DFT results

## RhNi4Al5 in P4/mmm, (110) surface, 4.1 Å film
DFT-r2SCAN results
mean nearest-neighbor separation: 2.456 Å
distance between the top and bottom atomic planes of the slab: 2.195 Å
shortest nearest-neighbor distance: 2.440 Å

## rhombohedral AuInSn2 in R3m, (11-20) surface, 4.3-Å-thick slab
DFT-r2SCAN results
mean nearest-neighbor separation: 2.754 Å
distance between the top and bottom atomic planes of the slab: 3.299 Å
shortest nearest-neighbor distance: 2.715 Å

## tetragonal Sr3PbTe4 in P4/mmm, (110) surface, 13.1-Å-thick slab
DFT-HSE06 results
mean nearest-neighbor separation: 3.229 Å
distance between the top and bottom atomic planes of the slab: 10.17 Å
shortest nearest-neighbor distance: 3.018 Å

## monoclinic CsAuClF2 in C2/m, (100) surface, 9.4-Å-thick slab
DFT-r2SCAN results
mean nearest-neighbor separation: 2.264 Å
distance between the top and bottom atomic planes of the slab: 10.30 Å
shortest nearest-neighbor distance: 1.927 Å

## orthorhombic Ta3Nb2C5 in Immm, (010) surface, 4.4-Å-thick slab
DFT-r2SCAN results
mean nearest-neighbor separation: 2.139 Å
distance between the top and bottom atomic planes of the slab: 2.321 Å
shortest nearest-neighbor distance: 2.117 Å

## rhombohedral SnGe3S2Se2 in R3m, (11-20) surface, 5.9-Å-thick slab
DFT-PBEsol results
mean nearest-neighbor separation: 2.440 Å
distance between the top and bottom atomic planes of the slab: 3.985 Å
shortest nearest-neighbor distance: 2.211 Å

## cubic Ti6CSb2 in Fm-3m, (111) surface, 9.6-Å-thick slab
DFT-r2SCAN results
mean nearest-neighbor separation: 2.276 Å
distance between the top and bottom atomic planes of the slab: 7.641 Å
shortest nearest-neighbor distance: 2.047 Å

## SrCeN2 in R-3m, (10-10) surface, 10.4 Å film
DFT-r2SCAN results
mean nearest-neighbor separation: 2.293 Å
distance between the top and bottom atomic planes of the slab: 9.155 Å
shortest nearest-neighbor distance: 1.988 Å

## monoclinic Pt2Cu5 in C2/c, (001) surface, 10.2-Å-thick slab
DFT-r2SCAN results
mean nearest-neighbor separation: 2.517 Å
distance between the top and bottom atomic planes of the slab: 9.426 Å
shortest nearest-neighbor distance: 2.484 Å

## monoclinic La2Cu2O5 in C2/m, (100) surface, 18.3-Å-thick slab
DFT-r2SCAN results
mean nearest-neighbor separation: 2.019 Å
distance between the top and bottom atomic planes of the slab: 16.61 Å
shortest nearest-neighbor distance: 1.872 Å

## LaCu2F6 in C2/m, (010) surface, 8.1 Å film
DFT-r2SCAN results
mean nearest-neighbor separation: 1.973 Å
distance between the top and bottom atomic planes of the slab: 7.080 Å
shortest nearest-neighbor distance: 1.870 Å

## tetragonal Ti4Fe5Ga in P4/mmm, (110) surface, 8.2-Å-thick slab
DFT-r2SCAN results
remark: doubtful
mean nearest-neighbor separation: 2.504 Å
distance between the top and bottom atomic planes of the slab: 7.486 Å
shortest nearest-neighbor distance: 2.439 Å

## monoclinic Hf2CoSi2 in C2/m, (010) surface, 7.7-Å-thick slab
DFT-r2SCAN results
mean nearest-neighbor separation: 2.414 Å
distance between the top and bottom atomic planes of the slab: 6.393 Å
shortest nearest-neighbor distance: 2.157 Å

## monoclinic RuFeP4 in P2/m, (110) surface, 12.2-Å-thick slab
DFT-r2SCAN results
mean nearest-neighbor separation: 2.227 Å
distance between the top and bottom atomic planes of the slab: 10.50 Å
shortest nearest-neighbor distance: 2.140 Å

## PtFeO2, (11-20) film, about 8 Å thick (on the ordered crystal's own axes), with Co for the outermost Fe
DFT-PBEsol results
mean nearest-neighbor separation: 1.913 Å
thickness between the outermost atoms: 7.063 Å
d_NN between a substituted site and the rest of the film: 1.876 Å

## monoclinic RhTeBr in P2_1/m, ultrathin sheet, 1-layer-thick film
HSE06+D3 results
mean nearest-neighbor separation: 2.549 Å
thickness between the outermost atoms: 4.940 Å
lattice parameter along the a axis: 3.748 Å
length of lattice vector b: 5.238 Å

## Sc2Zn2Sn, (100) slab, ~10 Å thick, indexed on the ordered crystal's axes, outermost Sc replaced by Lu
DFT-PBEsol results
mean nearest-neighbor separation: 2.674 Å
thickness between the outermost atoms: 9.022 Å
d_NN between a substituted site and the rest of the film: 2.877 Å

## BaAu2Al3 in C2/m, (110) surface, 12.5 Å film
DFT-r2SCAN results
mean nearest-neighbor separation: 2.683 Å
distance between the top and bottom atomic planes of the slab: 11.89 Å
shortest nearest-neighbor distance: 2.470 Å

## monoclinic Ba4PtP in C2/c, (001) surface, 6.3-Å-thick slab
DFT-r2SCAN results
mean nearest-neighbor separation: 3.073 Å
distance between the top and bottom atomic planes of the slab: 3.344 Å
shortest nearest-neighbor distance: 3.050 Å

## tetragonal CaRu2C2 in I4/mmm, (100) surface, 5.7-Å-thick slab
DFT-r2SCAN results
mean nearest-neighbor separation: 2.113 Å
distance between the top and bottom atomic planes of the slab: 4.285 Å
shortest nearest-neighbor distance: 1.930 Å

## WMoSiGe3 in Cm, (010) surface, 6.5 Å film
DFT-r2SCAN results
mean nearest-neighbor separation: 2.574 Å
distance between the top and bottom atomic planes of the slab: 5.128 Å
shortest nearest-neighbor distance: 2.489 Å

## orthorhombic PdCrO4 in Cmmm, (100) surface, 9.4-Å-thick slab
DFT-r2SCAN results
mean nearest-neighbor separation: 1.876 Å
distance between the top and bottom atomic planes of the slab: 8.955 Å
shortest nearest-neighbor distance: 1.690 Å

## monoclinic HfTi4MoN6 in C2/m, (100) surface, 13.6-Å-thick slab
DFT-r2SCAN results
mean nearest-neighbor separation: 2.062 Å
distance between the top and bottom atomic planes of the slab: 12.28 Å
shortest nearest-neighbor distance: 1.923 Å

## tetragonal ErMn2Si2 in I4/mmm, (100) surface, 7.7-Å-thick slab
DFT-PBEsol results
mean nearest-neighbor separation: 2.442 Å
distance between the top and bottom atomic planes of the slab: 5.893 Å
shortest nearest-neighbor distance: 2.297 Å

## Ti3W2Zn in P4/mmm, (110) surface, 9.0 Å film
DFT-r2SCAN results
mean nearest-neighbor separation: 2.654 Å
distance between the top and bottom atomic planes of the slab: 6.763 Å
shortest nearest-neighbor distance: 2.614 Å

## Mo2SeTe3 in P2/m, sheet, 4 layers
r²SCAN+rVV10 results
mean nearest-neighbor separation: 2.626 Å
thickness between the outermost atoms: 24.84 Å
mean layer spacing: 7.042 Å

## monoclinic Ge2PtS2Te2 in C2/m, ultrathin sheet, 1-layer-thick film
HSE06+D3 results
mean nearest-neighbor separation: 2.432 Å
thickness between the outermost atoms: 5.985 Å
lattice parameter along the a axis: 3.671 Å
length of lattice vector b: 11.32 Å

## hexagonal ZrCu2Ga in P6_3/mmc, (10-10) surface, 10.8-Å-thick slab
DFT-r2SCAN results
mean nearest-neighbor separation: 2.520 Å
distance between the top and bottom atomic planes of the slab: 9.293 Å
shortest nearest-neighbor distance: 2.413 Å

## monoclinic CaMg2Cu2 in C2/m, (001) surface, 10.0-Å-thick slab
DFT-r2SCAN results
mean nearest-neighbor separation: 2.620 Å
distance between the top and bottom atomic planes of the slab: 9.143 Å
shortest nearest-neighbor distance: 2.419 Å

## orthorhombic CrRh in Cmmm, (100) surface, 8.6-Å-thick slab
DFT-r2SCAN results
remark: doubtful
mean nearest-neighbor separation: 2.333 Å
distance between the top and bottom atomic planes of the slab: 7.795 Å
shortest nearest-neighbor distance: 2.079 Å

## Sc2RuIn in P4/mmm, (110) surface, 6.9 Å film
DFT-r2SCAN results
mean nearest-neighbor separation: 2.815 Å
distance between the top and bottom atomic planes of the slab: 4.914 Å
shortest nearest-neighbor distance: 2.630 Å

## RhCo4 in R-3m, (10-11) surface, 8.8 Å film
DFT-r2SCAN results
mean nearest-neighbor separation: 2.434 Å
distance between the top and bottom atomic planes of the slab: 8.040 Å
shortest nearest-neighbor distance: 2.380 Å